monoclinic Ca2BiSbO6 (C2/m), lattice parameters set to Ba2BiSbO6 values by LAK → electron effective mass 0.57 m₀